HfO2 (space group Pca21), La on Hf's site next to La on Hf's site, charge -1, spin 1/2, about C1 symmetry, nucleus: Hf with 7 O at 2.10 to 2.15 Å, 2.13 Å from the atom with the most spin by DFT-HSE06 (remark: this charge is never the stable one; the defect's images may have set the spin's place; the electron may be partly the host's own; the isotropic part lacks core polarization) => ¹⁷⁷Hf HFC principal value Aii (lowest in magnitude) -14.5 MHz, ¹⁷⁷Hf HFC principal value Aii (second largest in magnitude) -14.7 MHz, principal component of A(¹⁷⁷Hf) with the largest absolute value -16.1 MHz